DFT results

Formula, Method, Remark, "Adatom adsorption energy, E_ads = E(slab+atom) − E(slab) − E(atom) [eV]"
single Pb adatom on one-layer WSe2, r²SCAN+rVV10, this method missed its lab check on metal adatoms, -0.923
isolated Ir adatom on Ag(111) under 1.5% biaxial tensile strain, r²SCAN+rVV10, this method missed its lab check on metal adatoms; functionals disagree on its spin, -3.328
"a single Mo adatom on TiN(111), with a full layer of NH in the places of the next N", RPBE, "the same calculation in r2SCAN+rVV10 missed its lab check on metal adatoms; the adatom is metastable, as it's lower once it enters or rearranges the surface; it has partly or wholly broken a bond of the surface; an idealized termination", -3.660
single vanadium adatom on the clean (100) surface of silicon with a p(2×2) buckled-dimer reconstruction, rev-vdW-DF2, "the same calculation in r2SCAN+rVV10 missed its lab check on metal adatoms; the adatom is metastable, as it's lower once it enters or rearranges the surface; it lies within the top layers, so is no ordinary adatom; functionals disagree on its spin", -4.758
single Al self-adatom on Al(111) under 3% biaxial tension, RPBE, the same calculation in r2SCAN+rVV10 missed its lab check on metal adatoms, -2.664
single Ir adatom on one-layer WS2, r²SCAN+rVV10, this method missed its lab check on metal adatoms, -2.802
"a single Ag adatom on bare α-quartz SiO2(0001), closed by siloxane bridges", DFT-PBEsol, the same calculation in r2SCAN+rVV10 missed its lab check on metal adatoms; a lower site may have been missed, -0.041
a single Pt adatom on Cu(100) under 3% of biaxial tension, DFT-PBEsol, the same calculation in r2SCAN+rVV10 missed its lab check on metal adatoms, -5.685
single Cl atom adsorbed on Ir(110), DFT-PBEsol, not checked against measurements, -3.884
a single Rh adatom on Rh(111) with a quarter monolayer of N, DFT-PBEsol, the same calculation in r2SCAN+rVV10 missed its lab check on metal adatoms; the added element's arrangement is assumed, -6.318
isolated Os adatom on the bare AlN(10-10) surface, HSE06+D3(BJ)//r²SCAN+rVV10, the same calculation in r2SCAN+rVV10 missed its lab check on metal adatoms; functionals disagree on its spin, -3.452
Sn adatom on single-layer 1T-HfS2, DFT-PBEsol, the same calculation in r2SCAN+rVV10 missed its lab check on metal adatoms, -2.678
isolated Ag adatom on Pt(111) under 3% biaxial tensile strain, RPBE, the same calculation in r2SCAN+rVV10 missed its lab check on metal adatoms; the program warned about an electronic state, -2.202
single cobalt adatom on Ru(0001) whose surface layer is a quarter Sb, r²SCAN+rVV10, this method missed its lab check on metal adatoms; the slab's magnetism may be an artefact; the added element's arrangement is assumed, -3.466
single Au atom adsorbed on Fe(100), RPBE, the same calculation in r2SCAN+rVV10 missed its lab check on metal adatoms, -3.102
single W adatom on W(110) with a 3:1 W:Au mixed surface layer, r²SCAN+rVV10, this method missed its lab check on metal adatoms; the added element's arrangement is assumed, -6.813
isolated N adatom on the bare GaAs(110) surface, rev-vdW-DF2, "not checked against measurements; the adatom is metastable, as it's lower once it enters or rearranges the surface", -3.014
a single Ge adatom on bare MgO(100), rev-vdW-DF2, not checked against measurements, -1.564
single Y atom adsorbed on Au(100), RPBE, "the same calculation in r2SCAN+rVV10 missed its lab check on metal adatoms; the adatom is metastable, as it's lower once it enters or rearranges the surface", -4.732
a single Sb adatom on Pd(111), r²SCAN+rVV10, not checked against measurements; the slab's magnetism may be an artefact, -4.687
single Ti self-adatom on Ti(0001) under 3% biaxial tension, r²SCAN+rVV10, this method missed its lab check on metal adatoms, -3.995
single Ge atom adsorbed on Mg(0001), r²SCAN+rVV10, not checked against measurements, -3.178
single Au adatom on one-layer MoSe2, r²SCAN+rVV10, this method missed its lab check on metal adatoms, -1.037
single tungsten adatom on Mo(110) whose surface layer is a quarter Sb, RPBE, "the same calculation in r2SCAN+rVV10 missed its lab check on metal adatoms; the adatom is metastable, as it's lower once it enters or rearranges the surface; the adatom is partly embedded, or the surface buckles under it; the added element's arrangement is assumed", -4.993
Na adatom on single-layer 1T-PtS2, rev-vdW-DF2, the same calculation in r2SCAN+rVV10 missed its lab check on metal adatoms, -1.789
"Fe/β-Si3N4(0001) (single adatom, clean surface)", DFT-PBEsol, "the same calculation in r2SCAN+rVV10 missed its lab check on metal adatoms; the surface is metastable, as it has a lower form", -5.148
a single C adatom on Os(0001), r²SCAN+rVV10, not checked against measurements, -7.697
Cr adatom on single-layer 1T-SnS2, HSE06+D3(BJ)//r²SCAN+rVV10, the same calculation in r2SCAN+rVV10 missed its lab check on metal adatoms, -3.040
single C adatom on one-layer MoTe2, HSE06+D3(BJ)//r²SCAN+rVV10, "not checked against measurements; the adatom is metastable, as it's lower once it enters or rearranges the surface", -3.224
single Cu atom adsorbed on Re(0001), r²SCAN+rVV10, this method missed its lab check on metal adatoms, -3.758
single Ag atom adsorbed on Co(0001) at a biaxial strain of −1.5%, RPBE, the same calculation in r2SCAN+rVV10 missed its lab check on metal adatoms, -1.944
single Cu adatom on monolayer h-BN under 3% of biaxial tension, DFT-PBEsol, the same calculation in r2SCAN+rVV10 missed its lab check on metal adatoms, -0.559